Computed values

hexagonal Ti2MoAlC2 (P63mc), P = 5 GPa
functional: PBE
relative change in volume ΔV/V0: -2.571 %

tetragonal Gd2CuO4 (gadolinium cuprate) (I4/mmm)
functional: r2SCAN
maximum site-projected spin moment: 6.747 Bohr magnetons

alpha-germanium selenide
functional: HSE06
calculated energy band gap: 1.40 eV
measured: band gap = 1.16 eV (orthorhombic)

1T-PtSe2 (P-3m1)
functional: optB88-vdW
minimum optical phonon frequency ω_min at the Γ point (imaginary modes negative): 162.3 1/cm

full-Heusler MnFe2Si
functional: LDA
remark: not the ground state
DOS within ~0.2 eV of EF: 1.013 states/eV per atom
average vF: 1.352 10⁵ m/s
DOS spin polarization near EF: 95.17 %
maximum site-projected spin moment: 2.276 Bohr magnetons

Y3GeN3O2 (Fmm2)
functional: PBEsol
volume per atom: 12.3 Å^3/atom

trigonal Ge2Y2Te5 (P-3m1), under biaxial strain of -0.75% in the (0001) plane
functional: rVV10
unit-cell parameter a: 4.332 Å
c: 17.66 Å
mass density: 5.561 g/cm3
average nearest-neighbor distance: 3.024 Å
minimum distance from Y to its nearest neighbors: 2.989 Å
maximum first-shell bond length around yttrium: 3.244 Å

GeAsSe, atomically thin sheet, under an in-plane biaxial strain of +2%
functional: LDA
ionization potential: 5.87 eV

tetragonal Li2NiFeO4 (I-4m2)
functional: MACE-MPA-0 (machine-learned potential)
elastic tensor component C44: 97.70 GPa
Poisson's ratio (Hill): 0.235
aggregate compressional wave velocity VP: 7.032 km s⁻¹
transverse sound velocity vt of the polycrystalline aggregate: 4.140 km s⁻¹
Debye temperature ΘD from the average sound velocity: 651.7 K

In2AlN3 (P-3m1), -1.2% uniaxial strain along [11-20]
functional: PBEsol
hole eff. mass (directional harmonic avg.): 0.628 m0
total energy per atom referenced to zero strain: 1.486 meV per atom
tension-positive uniaxial stress: -3.463 GPa

trigonal TlIn3N4 (P3m1)
functional: PBEsol
volume per atom: 16.0 Å^3/atom

trigonal GaAl2N3 (P3m1), under biaxial strain of -3% in the (0001) plane
functional: PBEsol
hole eff. mass (directional harmonic avg.): 0.670 m0